Relaxed structures from a DFT study of interstitial O near the interface of amorphous Al2O3 on amorphous SiO2

They can include metastable forms and reference structures, such as a clean host or a free molecule. Learned potentials proposed many of the starting structures, and made any amorphous part.

A periodic cell (Al52O149Si35, charge -2), relaxed in r2SCAN:
236
Lattice="11 0 0 0 11 0 0 0 24.3453" pbc="T T T"
Al 2.405 8.293 0.105
Al 5.366 0.894 0.179
Al 2.51 2.829 0.19
O 2.877 6.215 0.227
Si 7.135 7.288 0.296
O 1.08 1.845 0.44
O 4.223 8.553 0.36
Si 8.914 5.02 0.457
O 4.071 2.054 0.552
Al 6 4.681 0.602
O 2.462 10.141 0.679
Al 0.976 0.087 0.803
Al 10.523 2.672 0.9
O 9.411 1.427 1.203
O 7.655 4.235 1.176
O 6.052 6.407 1.181
Al 9.834 7.644 1.297
O 8.073 8.165 1.325
O 9.602 5.901 1.669
O 1.814 7.823 1.718
Al 3.939 9.787 1.733
O 5.163 0.062 1.759
O 2.624 3.624 1.814
Al 2.363 6.14 1.978
O 5.425 3.988 2.089
Al 4.154 2.845 2.236
O 10.907 3.433 2.434
O 0.634 10.682 2.515
Al 8.502 1.153 2.615
O 10.474 8.404 2.678
O 7.516 10.705 2.837
Al 5.395 6.648 2.92
O 5.718 8.362 2.863
Al 1.256 9.006 2.946
Al 7.366 8.964 2.927
Al 7.123 3.992 3.043
O 7.064 2.152 3.073
Al 10.296 5.014 3.081
O 1.193 5.394 3.065
O 3.666 6.274 3.207
Al 5.918 0.738 3.315
Al 1.48 3.529 3.279
O 3.077 9.627 3.253
O 4.411 1.847 3.65
O 8.741 4.245 3.751
Al 0.314 0.671 3.939
O 1.633 1.809 3.878
O 6.355 5.515 3.907
O 9.638 1.269 3.977
O 8.292 8.217 4.189
O 10.129 6.146 4.385
Al 10.135 7.876 4.425
O 2.754 3.851 4.488
O 0.943 8.408 4.576
O 5.506 10.572 4.592
Al 2.942 5.578 4.818
Al 3.863 9.975 4.814
Al 3.131 2.079 4.976
Al 9.497 2.278 5.438
O 10.937 3.295 5.421
Al 9.13 5.075 5.462
O 0.212 10.75 5.477
O 2.947 0.304 5.583
O 4.388 5.389 5.767
Al 6.205 5.783 5.766
O 3.493 8.539 5.751
O 7.945 6.225 6.02
Al 7.844 8.041 5.987
O 6.635 1.489 6.122
O 1.916 6.39 6.104
Al 1.787 8.137 6.068
O 7.953 9.88 6.14
Al 6.465 10.808 6.131
O 8.489 3.499 6.169
O 9.844 8.256 6.234
O 6.027 7.516 6.322
Al 9.666 10.277 6.492
Al 1.562 10.974 6.624
O 3.565 2.616 6.712
O 9.501 1.122 6.752
O 6.192 4.263 6.803
O 10.281 5.448 6.828
Al 4.472 4.125 7.018
Al 7.149 2.811 7.074
Al 0.046 3.928 7.057
O 5.431 9.84 7.096
Al 4.559 8.175 7.172
O 1.607 9.38 7.427
O 1.697 4.214 7.592
O 1.218 1.346 7.664
Al 9.873 6.858 7.834
Al 2 5.964 7.969
O 3.752 6.659 7.963
Al 2.42 2.676 8.163
O 10.038 10.363 8.236
Al 10.448 1.23 8.357
O 10.188 3.06 8.407
O 8.51 8.035 8.402
O 0.568 6.972 8.534
O 3.929 9.036 8.704
O 6.808 2.583 8.82
O 4.328 4.069 8.808
O 8.839 5.711 8.915
Al 5.564 9.896 8.855
O 7.231 10.669 8.941
Al 2.295 9.354 9.166
Al 8.675 9.661 9.158
Al 7.497 6.829 9.407
O 4.962 0.473 9.521
O 6.084 5.653 9.523
Al 4.213 5.905 9.532
Al 9.651 4.3 9.625
O 6.231 8.346 9.635
Al 5.95 3.871 9.667
O 2.441 5.598 9.761
O 2.063 2.682 9.871
Al 6.684 1.064 10.012
O 2.327 10.877 10.043
O 10.784 0.983 10.176
O 0.184 4.842 10.185
Al 0.696 6.633 10.428
O 1.969 8.128 10.509
O 8.237 1.398 10.735
O 9.14 9.952 10.804
Al 1.517 1.308 10.867
Al 1.753 4.249 10.863
Al 4.064 0.013 10.985
O 8.703 4.024 11.022
O 10.272 7.521 10.989
Si 9.472 0.484 11.13
O 4.358 6.905 11.1
O 7.664 7.098 11.187
O 5.871 3.225 11.276
Al 5.93 7.877 11.32
O 4.117 9.323 11.513
Si 3.2 8.01 11.609
O 5.839 0.333 11.709
O 3.115 3.981 11.919
Si 9.089 7.303 12.035
O 3.018 0.935 12.108
O 1.252 5.86 12.057
O 0.838 2.397 12.166
Si 8.854 4.447 12.555
O 9.927 0.742 12.666
O 9.422 5.927 12.829
Si 6.208 3.438 12.855
O 6.088 8.284 12.969
O 2.658 7.682 13.102
Si 10.658 2.089 13.227
O 7.365 4.495 13.167
O 8.738 8.41 13.187
Si 6.138 0.522 13.298
O 9.742 3.393 13.4
O 6.687 2.023 13.51
Si 3.395 3.956 13.474
Si 1.754 6.358 13.496
Si 3.222 1.023 13.732
O 4.984 4.062 13.701
Si 7.304 8.819 13.844
O 7.162 10.448 13.952
O 4.689 0.431 14.059
O 2.986 2.548 14.211
O 2.631 5.194 14.219
O 2.138 0.106 14.517
O 0.582 6.755 14.559
O 0.083 1.709 14.753
O 7.204 8.137 15.315
Si 1.008 0.662 15.533
Si 10.969 6.661 16.042
O 0.192 10.433 16.17
O 9.809 5.547 16.337
O 10.295 8.073 16.478
O 1.72 1.38 16.782
Si 6.91 7.999 16.875
O 1.176 6.338 17.07
O 5.434 7.41 17.216
Si 10.687 9.406 17.292
O 7.81 6.809 17.519
O 7.081 9.529 17.469
O 8.186 1.271 17.63
O 1.674 3.815 17.636
Si 8.878 5.616 17.675
O 8.249 4.101 17.919
O 3.237 8.397 17.954
Si 1.825 2.285 18.078
Si 1.862 5.338 18.115
O 3.431 5.753 18.129
O 9.476 10.052 18.135
Si 8.006 10.692 18.154
Si 4.245 7.161 18.251
O 0.739 9.007 18.448
Si 8.04 2.622 18.583
O 3.272 2.042 18.775
O 9.771 6.138 18.935
Si 2.22 9.028 19.03
O 0.734 1.811 19.212
O 6.554 2.408 19.243
O 2.616 10.549 19.309
O 1.154 5.413 19.591
O 7.354 10.907 19.634
O 9.073 2.506 19.849
O 4.709 7.197 19.826
Si 3.331 0.862 19.883
O 4.848 0.512 20.164
Si 6.35 1.07 20.164
Si 10.705 5.823 20.223
O 2.365 8.124 20.373
Si 0.81 1.454 20.808
O 9.806 4.747 21.026
Si 3.678 7.46 21.066
O 2.409 1.332 21.159
Si 9.583 3.192 21.238
O 0.035 0.12 21.261
O 10.985 6.891 21.373
O 0.049 2.612 21.634
O 6.596 1.407 21.693
O 3.374 6.132 21.937
O 4.364 8.543 22.049
O 9.942 9.019 22.139
O 8.507 2.932 22.418
Si 10.161 10.562 22.532
Si 0.001 7.886 22.643
O 8.75 0.338 22.694
Si 7.715 1.569 22.834
O 1.532 8.291 22.977
O 2.51 3.964 23.265
Si 3.44 5.272 23.316
Si 5.093 9.038 23.375
O 5.198 10.611 23.396
O 6.505 8.243 23.535
O 4.974 4.81 23.598
O 8.03 6.111 23.924
O 10.922 10.543 23.932
O 10.434 7.377 24.069
O 6.863 1.709 24.196
O 10.02 4.036 24.254

A periodic cell (Al52O149Si35), relaxed in r2SCAN:
236
Lattice="11 0 0 0 11 0 0 0 24.3453" pbc="T T T"
Al 5.354 0.974 0.14
Al 2.376 8.381 0.053
Al 2.494 2.882 0.153
O 2.871 6.31 0.211
Si 7.115 7.381 0.256
O 1.043 1.923 0.376
Si 8.889 5.118 0.421
O 4.181 8.675 0.365
O 4.075 2.139 0.514
Al 5.987 4.779 0.583
O 2.371 10.264 0.604
Al 0.867 0.185 0.761
Al 10.512 2.773 0.854
O 7.639 4.313 1.146
O 9.446 1.49 1.181
O 6.056 6.501 1.178
Al 9.835 7.722 1.242
O 8.079 8.272 1.257
Al 3.826 9.981 1.617
O 5.128 0.163 1.742
O 9.533 5.997 1.663
O 1.836 7.959 1.696
O 2.625 3.663 1.787
Al 2.366 6.282 1.944
O 5.416 4.093 2.084
Al 4.165 2.917 2.191
O 10.904 3.501 2.416
O 0.601 10.83 2.511
Al 8.494 1.227 2.561
O 10.495 8.493 2.615
Al 7.394 9.049 2.845
O 7.492 10.793 2.8
Al 5.42 6.722 2.919
O 5.789 8.406 2.943
Al 1.234 9.152 2.88
O 7.065 2.237 3.044
Al 7.117 4.071 3.001
Al 10.297 5.099 3.014
O 1.17 5.501 2.962
Al 1.504 3.654 3.216
O 3.67 6.399 3.195
O 3.032 9.82 3.175
Al 5.914 0.83 3.273
O 4.407 1.96 3.645
O 8.736 4.33 3.722
Al 0.3 0.845 3.921
O 1.636 1.968 3.927
O 6.349 5.567 3.95
O 9.581 1.332 3.972
O 8.364 8.328 4.103
O 10.148 6.223 4.347
Al 10.181 7.953 4.343
O 2.749 4.04 4.461
O 0.958 8.527 4.527
O 5.505 10.682 4.591
Al 3.819 10.219 4.68
Al 3.019 5.73 4.795
Al 3.157 2.306 5.007
Al 9.369 2.362 5.402
O 10.823 3.345 5.396
Al 9.128 5.151 5.386
O 0.233 10.882 5.464
O 2.992 0.495 5.604
O 3.539 8.752 5.639
O 4.398 5.672 5.842
Al 6.209 5.897 5.786
Al 7.884 8.163 5.822
O 6.58 1.622 6.049
O 7.98 6.34 6.039
Al 1.845 8.306 5.99
O 8.362 3.628 6.123
O 1.973 6.563 6.126
O 7.984 9.993 6.095
Al 6.492 10.936 6.081
O 6.094 7.696 6.205
O 9.838 8.3 6.193
Al 9.686 10.433 6.445
Al 1.584 0.145 6.593
O 9.479 1.238 6.75
O 3.534 2.922 6.712
O 10.293 5.477 6.771
Al 4.718 8.516 6.919
Al 6.977 2.997 6.95
Al 10.992 3.921 7.016
O 6.072 4.496 7.051
O 5.585 10.019 7.22
Al 4.3 4.542 7.293
O 1.681 9.513 7.36
Al 9.837 6.944 7.629
O 1.254 1.466 7.696
O 1.56 4.24 7.674
Al 1.827 5.958 7.858
O 10.132 10.482 8.185
Al 10.504 1.312 8.346
Al 2.502 2.807 8.277
O 3.533 5.925 8.339
O 10.15 3.119 8.394
O 0.478 7.024 8.456
O 8.747 8.161 8.505
O 4.002 8.798 8.549
O 6.945 2.349 8.686
O 8.813 5.768 8.84
O 4.17 3.656 8.998
Al 2.428 9.434 9.024
Al 5.708 9.678 8.981
Al 8.909 9.755 9.22
O 7.434 3.624 9.294
O 7.316 10.471 9.252
Al 9.18 4.151 9.42
Al 7.764 7.052 9.444
O 5.035 0.207 9.648
O 6.237 7.982 9.634
Al 5.716 3.712 9.875
O 1.872 2.77 9.955
O 2.425 10.922 9.952
O 10.83 1.044 10.188
Al 3.659 5.419 10.152
O 1.722 5.507 10.166
Al 0.67 6.952 10.242
O 1.872 8.287 10.331
Al 6.67 0.819 10.363
O 5.547 5.362 10.403
Al 1.57 1.275 10.835
O 9.455 9.919 10.844
O 8.3 1.323 10.878
O 9.953 4.198 10.975
O 5.878 2.498 11.141
O 3.97 6.953 11.131
Al 4.058 10.913 11.083
Si 9.616 0.467 11.205
O 7.762 6.764 11.169
Al 5.83 7.034 11.222
O 10.296 7.305 11.175
Al 1.461 4.002 11.292
Si 2.918 8.076 11.645
O 3.298 4.213 11.679
O 5.85 0.017 11.853
O 3.692 9.415 11.868
O 3.09 1.053 12.041
O 0.93 2.388 12.232
O 7.664 4.023 12.222
Si 9.046 7.121 12.162
Si 9.238 4.339 12.443
Si 6.465 3.05 12.602
O 0.923 5.02 12.634
O 10.128 0.67 12.726
O 1.994 7.464 12.802
O 5.997 7.835 12.78
O 9.287 5.812 13.077
O 8.576 8.298 13.152
O 5.342 3.981 13.313
Si 3.727 4.103 13.267
Si 6.121 0.317 13.424
Si 10.772 2.025 13.35
O 6.879 1.766 13.497
O 9.761 3.252 13.483
Si 1.665 6.055 13.587
Si 3.262 1.173 13.675
Si 7.073 8.478 13.786
O 3.153 2.757 13.993
O 3.106 5.389 14.04
O 4.679 0.554 14.118
O 6.905 10.088 14.071
O 2.163 0.269 14.429
O 0.705 6.46 14.798
O 0.144 1.727 14.883
O 7.013 7.789 15.249
Si 1.095 0.639 15.593
O 0.312 10.353 16.131
Si 10.985 6.545 16.22
O 9.809 5.447 16.445
O 10.327 8.009 16.45
O 1.86 1.319 16.819
Si 6.861 7.867 16.848
O 1.133 6.304 17.32
O 5.4 7.301 17.257
O 7.089 9.439 17.313
Si 10.699 9.36 17.251
O 7.806 6.75 17.542
O 8.134 1.218 17.59
O 1.711 3.751 17.672
Si 8.841 5.537 17.754
O 3.196 8.322 17.929
O 8.183 4.037 17.958
O 9.457 10.035 18.01
Si 1.877 2.225 18.133
Si 7.965 10.618 18.064
Si 1.86 5.241 18.27
O 3.419 5.688 18.284
Si 4.215 7.113 18.304
O 0.703 8.998 18.45
Si 7.998 2.541 18.588
O 3.303 2.009 18.872
O 9.745 6.068 18.999
Si 2.195 8.99 19.001
O 0.749 1.712 19.206
O 6.515 2.303 19.238
O 2.626 10.504 19.262
O 7.302 10.789 19.548
O 1.111 5.214 19.718
O 9.049 2.43 19.845
Si 3.332 0.778 19.929
O 4.708 7.26 19.859
Si 6.336 0.958 20.15
O 4.838 0.394 20.221
Si 10.668 5.723 20.287
O 2.319 8.1 20.352
Si 0.796 1.379 20.811
O 9.72 4.688 21.082
Si 3.647 7.503 21.07
O 2.381 1.208 21.197
Si 9.575 3.117 21.23
O 10.967 0.082 21.28
O 10.991 6.812 21.4
O 0.068 2.587 21.593
O 6.622 1.334 21.666
O 3.354 6.174 21.928
O 4.282 8.61 22.061
O 9.908 8.948 22.132
O 8.559 2.821 22.448
Si 10.102 10.49 22.536
Si 0.002 7.85 22.622
O 8.671 0.209 22.725
Si 7.712 1.496 22.828
O 1.513 8.336 22.93
O 2.476 4.042 23.26
Si 3.416 5.338 23.308
Si 5.044 9.122 23.356
O 5.126 10.694 23.377
O 6.455 8.331 23.514
O 4.949 4.878 23.598
O 7.998 6.198 23.887
O 10.833 10.492 23.958
O 10.48 7.334 24.065
O 6.88 1.709 24.194
O 10.004 4.142 24.232

A periodic cell (Al52O149Si35), relaxed in r2SCAN:
236
Lattice="11 0 0 0 11 0 0 0 24.3453" pbc="T T T"
Al 2.385 8.413 0.033
Al 5.363 0.992 0.129
Al 2.481 2.879 0.132
O 2.88 6.311 0.202
Si 7.121 7.377 0.253
O 1.022 1.933 0.382
O 4.19 8.694 0.36
O 4.046 2.114 0.502
Si 8.901 5.126 0.456
Al 5.997 4.766 0.577
O 2.384 10.292 0.592
Al 0.87 0.196 0.766
Al 10.504 2.786 0.893
O 9.44 1.505 1.23
O 7.648 4.325 1.173
O 6.049 6.502 1.164
Al 9.85 7.723 1.23
O 8.092 8.277 1.243
Al 3.839 10.006 1.606
O 5.156 0.173 1.733
O 9.544 6.011 1.702
O 1.832 7.98 1.663
O 2.604 3.649 1.768
Al 2.356 6.305 1.925
O 5.414 4.043 2.047
Al 4.144 2.902 2.18
O 10.89 3.528 2.452
O 0.621 10.835 2.516
Al 8.501 1.253 2.621
O 10.513 8.485 2.608
Al 7.426 9.056 2.826
O 7.518 10.8 2.825
Al 5.394 6.745 2.892
O 5.821 8.415 2.945
Al 1.259 9.155 2.874
Al 7.099 4.076 3.017
O 1.178 5.527 2.98
O 7.06 2.24 3.098
Al 10.27 5.108 3.082
Al 1.508 3.679 3.201
O 3.649 6.437 3.172
O 3.059 9.822 3.167
Al 5.912 0.831 3.281
O 4.374 1.939 3.634
O 8.707 4.363 3.756
Al 0.293 0.825 3.934
O 6.271 5.546 3.89
O 9.602 1.375 4.021
O 1.561 2.018 3.997
O 8.404 8.304 4.073
Al 10.215 7.92 4.321
O 2.788 4.047 4.407
O 10.206 6.187 4.476
O 0.995 8.481 4.496
O 5.526 10.697 4.612
Al 3.844 10.205 4.686
Al 2.952 5.749 4.766
Al 3.122 2.315 5.002
O 0.255 10.819 5.437
Al 9.386 2.339 5.501
Al 9.13 5.086 5.476
O 3.004 0.495 5.578
O 10.7 3.516 5.591
O 3.526 8.737 5.634
Al 6.136 5.829 5.71
Al 7.763 8.08 5.724
O 4.306 5.748 5.843
O 7.902 6.296 5.899
Al 1.844 8.287 5.989
O 1.885 6.538 6.149
O 7.97 9.877 6.105
Al 6.507 10.882 6.127
O 8.343 3.574 6.197
O 6.034 7.643 6.154
O 9.935 8.352 6.17
O 6.63 1.544 6.264
Al 9.691 10.323 6.432
Al 1.608 0.12 6.557
O 9.536 1.109 6.747
O 3.382 2.953 6.708
O 5.933 4.343 6.788
Al 4.681 8.438 6.93
Al 6.99 2.979 7.09
O 10.014 5.528 7.09
O 5.563 9.933 7.2
Al 10.745 3.959 7.297
Al 4.238 4.528 7.252
O 1.676 9.508 7.35
Al 10.042 7.193 7.54
O 1.252 1.382 7.707
O 1.394 4.242 7.774
Al 1.816 5.936 7.909
O 10.073 10.305 8.209
Al 10.536 1.131 8.339
Al 2.4 2.805 8.261
O 3.516 5.913 8.342
O 10.052 2.861 8.527
O 0.561 7.133 8.457
O 8.767 7.883 8.601
O 3.973 8.778 8.555
O 7.221 5.235 8.677
O 7.112 2.725 8.886
O 4.233 3.701 8.962
Al 2.42 9.441 9.022
Al 5.694 9.683 8.961
Al 8.81 9.601 9.236
O 7.316 10.511 9.157
O 8.494 5.002 9.448
Al 7.587 6.825 9.418
O 5.043 0.265 9.55
O 6.212 8.011 9.627
Al 5.888 3.875 9.683
Al 8.887 3.242 9.814
O 2.485 10.934 9.938
O 1.838 2.759 9.956
Al 6.664 0.992 10.147
O 1.68 5.527 10.146
O 10.932 0.864 10.201
Al 3.658 5.365 10.187
Al 0.682 6.991 10.258
O 1.84 8.355 10.371
O 8.48 1.526 10.58
O 5.493 5.36 10.558
Al 1.635 1.26 10.857
O 9.251 9.953 10.872
O 5.931 2.607 11.022
O 10.141 3.931 11.025
Al 4.117 10.951 11.023
Si 9.636 0.466 11.15
O 3.925 6.977 11.122
O 10.258 7.313 11.124
O 7.7 6.823 11.171
Al 1.31 4.001 11.251
Al 5.778 7.079 11.25
Si 2.921 8.127 11.649
O 5.952 0.113 11.721
O 3.218 4.204 11.655
O 3.748 9.45 11.832
O 3.157 1.081 12.009
O 7.82 3.927 12.032
Si 9.008 7.116 12.116
O 0.938 2.3 12.283
Si 9.374 4.301 12.442
Si 6.495 3.121 12.482
O 0.89 5.049 12.625
O 9.95 0.736 12.699
O 1.991 7.506 12.808
O 5.974 7.897 12.795
O 9.291 5.792 13.002
Si 3.754 4.129 13.201
O 5.39 4.063 13.207
O 8.59 8.265 13.16
Si 6.2 0.374 13.307
O 6.925 1.84 13.383
Si 10.746 1.989 13.376
Si 3.339 1.2 13.642
O 9.818 3.28 13.589
Si 1.673 6.074 13.564
Si 7.088 8.527 13.764
O 4.764 0.564 14.027
O 3.253 2.78 13.975
O 3.12 5.405 13.989
O 6.99 10.154 13.967
O 2.256 0.298 14.424
O 0.722 6.464 14.79
O 0.109 1.577 14.88
O 7.002 7.876 15.243
Si 1.168 0.598 15.588
O 0.478 10.268 16.146
Si 0.002 6.544 16.212
O 9.822 5.45 16.434
O 10.34 8.003 16.46
O 1.878 1.35 16.801
Si 6.871 7.909 16.842
O 1.153 6.3 17.307
O 5.414 7.336 17.26
Si 10.744 9.348 17.254
O 7.113 9.47 17.326
O 7.822 6.779 17.509
O 8.146 1.255 17.573
O 1.718 3.755 17.695
Si 8.847 5.559 17.736
O 8.173 4.067 17.944
O 3.187 8.316 17.93
O 9.502 10.096 17.942
Si 8.001 10.655 18.047
Si 1.887 2.225 18.135
Si 1.878 5.251 18.271
O 3.44 5.693 18.281
Si 4.227 7.125 18.301
O 0.689 8.973 18.499
Si 8.003 2.571 18.576
O 3.314 2.006 18.873
O 9.747 6.078 18.988
Si 2.197 8.984 19.012
O 0.762 1.689 19.201
O 6.524 2.321 19.229
O 2.639 10.499 19.252
O 7.353 10.822 19.541
O 1.126 5.248 19.717
O 9.062 2.467 19.826
Si 3.349 0.77 19.922
O 4.724 7.272 19.856
Si 6.357 0.972 20.136
O 4.862 0.389 20.201
Si 10.677 5.749 20.275
O 2.337 8.103 20.364
Si 0.808 1.369 20.811
O 9.752 4.709 21.085
Si 3.667 7.508 21.07
O 2.396 1.193 21.193
Si 9.596 3.138 21.217
O 10.974 0.084 21.307
O 10.984 6.857 21.374
O 0.084 2.592 21.574
O 6.633 1.352 21.652
O 3.374 6.179 21.927
O 4.29 8.621 22.063
O 9.884 8.962 22.165
O 8.575 2.844 22.433
Si 10.995 7.862 22.621
Si 10.095 10.503 22.559
O 8.674 0.24 22.745
Si 7.715 1.53 22.82
O 1.502 8.362 22.925
O 2.483 4.044 23.245
Si 3.429 5.337 23.304
Si 5.065 9.13 23.353
O 5.166 10.7 23.373
O 6.466 8.323 23.505
O 4.96 4.871 23.589
O 8.014 6.194 23.903
O 10.819 10.491 23.987
O 10.49 7.309 24.058
O 6.871 1.764 24.176
O 10.009 4.147 24.26

A periodic cell (Al52O149Si35, charge -1, net moment 1 μB), relaxed in r2SCAN:
236
Lattice="11 0 0 0 11 0 0 0 24.3453" pbc="T T T"
Al 2.41 8.415 0.038
Al 5.366 0.94 0.141
Al 2.531 2.854 0.101
O 2.861 6.303 0.149
Si 7.197 7.407 0.217
O 1.071 1.904 0.345
O 4.229 8.64 0.332
Si 8.948 5.134 0.403
O 4.101 2.115 0.495
Al 6.022 4.793 0.546
O 2.464 10.263 0.605
Al 0.951 0.167 0.767
Al 10.546 2.778 0.832
O 7.681 4.333 1.099
O 6.121 6.526 1.108
O 9.447 1.523 1.162
O 8.149 8.294 1.238
Al 9.906 7.729 1.26
O 5.18 0.121 1.73
O 2.642 3.668 1.697
O 9.585 6.005 1.652
O 1.888 7.982 1.684
Al 3.91 9.905 1.659
Al 2.396 6.291 1.881
O 5.458 4.086 2.029
Al 4.18 2.949 2.17
O 10.941 3.525 2.375
O 0.682 10.823 2.509
Al 8.52 1.284 2.569
O 10.564 8.503 2.629
Al 5.487 6.765 2.835
Al 7.45 9.093 2.829
O 7.533 10.836 2.791
O 1.227 5.507 2.921
O 5.827 8.466 2.862
Al 1.307 9.135 2.946
Al 7.167 4.107 2.983
Al 10.342 5.116 3.024
O 7.087 2.265 3.084
Al 1.549 3.668 3.145
O 3.751 6.409 3.05
O 3.111 9.779 3.216
Al 5.936 0.826 3.265
O 4.437 1.932 3.577
O 8.793 4.344 3.699
O 6.427 5.622 3.826
Al 0.325 0.849 3.896
O 9.639 1.423 3.945
O 1.616 2.018 3.927
O 8.415 8.422 4.108
O 2.91 4.001 4.266
O 10.209 6.27 4.331
Al 10.226 8.002 4.372
Al 3.137 5.696 4.629
O 0.989 8.557 4.599
O 5.549 10.764 4.672
Al 3.864 10.186 4.76
Al 3.2 2.308 4.934
Al 9.454 2.471 5.376
O 10.824 3.569 5.439
Al 9.204 5.214 5.404
O 0.24 10.937 5.434
O 3.025 0.545 5.544
O 4.52 5.572 5.644
Al 6.28 5.92 5.705
O 3.53 8.736 5.724
Al 7.905 8.195 5.832
O 2.114 6.449 5.856
O 7.994 6.39 5.866
O 8.397 3.677 6.099
Al 1.797 8.234 6.143
O 7.968 10.036 6.149
O 6.103 7.697 6.226
O 9.867 8.415 6.206
Al 6.478 10.996 6.231
Al 9.694 10.474 6.43
Al 1.612 0.242 6.539
O 6.546 1.655 6.529
O 3.544 2.967 6.638
O 9.522 1.302 6.692
O 10.268 5.658 6.84
O 6.164 4.574 6.998
Al 4.705 8.45 6.993
Al 10.954 4.093 7.112
Al 4.423 4.523 7.147
Al 7.128 3.125 7.15
O 1.754 9.727 7.34
O 5.558 9.976 7.279
O 1.246 1.563 7.634
O 1.589 4.313 7.649
Al 2.04 6.003 7.631
Al 10.252 7.186 7.721
O 1.091 7.503 7.792
O 3.748 5.994 8.106
Al 2.515 2.857 8.184
O 10.08 10.551 8.186
Al 10.502 1.382 8.291
O 10.114 3.176 8.406
O 8.893 8.124 8.577
O 3.954 8.763 8.625
O 8.298 5.54 8.787
O 4.255 3.726 8.941
O 7.296 3.127 8.97
Al 2.281 9.271 9.004
Al 5.661 9.659 9.028
Al 8.91 9.761 9.24
O 10.647 6.207 9.267
O 7.288 10.439 9.336
Al 8.883 4.024 9.377
Al 7.777 7.041 9.402
O 6.245 7.967 9.617
O 5.015 0.212 9.708
O 1.99 2.685 9.886
Al 5.82 3.658 9.85
Al 3.848 5.492 9.895
O 2.006 5.434 10.001
O 2.324 10.789 9.985
O 10.793 1.12 10.155
O 5.671 5.324 10.378
O 1.829 8.086 10.403
Al 6.633 0.709 10.528
Al 0.67 6.604 10.686
Al 1.53 1.237 10.78
O 9.487 9.96 10.85
O 8.244 1.303 10.97
O 9.535 4.147 10.973
Al 3.927 10.842 11.036
Al 1.692 3.974 11.145
O 4.057 6.892 11.076
Si 9.617 0.508 11.197
O 5.864 2.48 11.196
O 7.86 6.903 11.161
Al 5.911 7.01 11.221
O 10.452 7.492 11.562
Si 2.977 7.988 11.612
O 3.33 4.038 11.801
O 3.736 9.334 11.826
O 5.796 10.928 11.931
O 2.978 0.945 12.066
O 0.93 2.532 12.148
O 0.93 5.341 12.182
Si 9.069 7.195 12.262
O 7.451 4.047 12.526
Si 9.027 4.35 12.479
O 10.207 0.745 12.687
Si 6.316 2.968 12.733
O 5.997 7.738 12.824
O 2.225 7.447 12.938
O 9.181 5.816 13.11
Si 10.799 2.133 13.286
O 8.541 8.336 13.271
Si 3.58 3.895 13.387
Si 6.017 0.213 13.502
O 9.768 3.33 13.473
Si 1.606 6.057 13.501
O 6.764 1.662 13.588
O 5.179 3.785 13.55
Si 3.14 0.993 13.703
Si 7.026 8.416 13.853
O 2.991 2.551 14.101
O 2.804 5.131 14.108
O 4.556 0.401 14.167
O 6.784 10.001 14.194
O 2.028 0.081 14.434
O 0.526 6.373 14.641
O 0.193 1.806 14.819
O 6.997 7.69 15.299
Si 0.992 0.62 15.558
Si 10.928 6.501 16.126
O 0.083 10.43 16.126
O 9.738 5.438 16.427
O 10.338 7.986 16.399
O 1.806 1.237 16.794
Si 6.823 7.815 16.882
O 1.123 6.221 17.17
O 5.362 7.23 17.243
Si 10.639 9.338 17.23
O 7.023 9.395 17.338
O 8.148 1.154 17.619
O 1.651 3.688 17.637
O 7.767 6.721 17.616
Si 8.822 5.517 17.769
O 3.158 8.26 17.888
O 8.2 3.999 17.978
Si 1.842 2.164 18.092
O 9.389 9.9 18.068
Si 7.927 10.555 18.09
Si 1.819 5.195 18.187
O 3.381 5.628 18.226
Si 4.17 7.052 18.276
O 0.71 9.02 18.385
Si 8.014 2.497 18.599
O 3.28 1.982 18.823
O 9.749 6.068 18.99
Si 2.194 8.977 18.959
O 0.732 1.651 19.184
O 6.528 2.276 19.241
O 2.677 10.477 19.207
O 1.099 5.225 19.649
O 7.268 10.745 19.569
O 4.67 7.213 19.822
Si 3.332 0.765 19.896
O 9.06 2.391 19.857
O 4.831 0.422 20.247
Si 6.341 0.943 20.17
Si 10.675 5.717 20.275
O 2.315 8.115 20.328
Si 0.793 1.353 20.795
Si 3.636 7.496 21.049
O 9.727 4.67 21.056
O 2.378 1.176 21.163
Si 9.594 3.1 21.231
O 10.961 0.073 21.293
O 0.018 6.786 21.406
O 0.099 2.588 21.564
O 6.668 1.318 21.672
O 3.338 6.159 21.886
O 4.332 8.579 22.026
O 9.944 8.929 22.151
O 8.599 2.791 22.459
Si 0.056 7.839 22.625
Si 10.131 10.47 22.568
O 8.697 0.177 22.767
Si 7.743 1.472 22.854
O 1.566 8.354 22.895
O 2.528 4.005 23.196
Si 3.432 5.327 23.27
Si 5.086 9.106 23.328
O 5.152 10.68 23.344
O 6.521 8.354 23.478
O 4.976 4.904 23.561
O 8.094 6.234 23.852
O 10.893 10.476 23.973
O 10.577 7.343 24.086
O 6.892 1.689 24.2
O 10.054 4.153 24.2
